Computed values

crystal	case	theory	mean Born dynamical charge of Lu [e]	mean Born dynamical charge of Hf [e]	mean Born dynamical charge of O [e]
polar orthorhombic HfO2 (space group 29) with cation-site Lu at 6.25% and compensating O vacancies on 1.56% of the O sublattice	(111) film, 0% biaxial strain, one Hf30Lu2O63 SQS	r2SCAN+rVV10	3.84	5.17	-2.58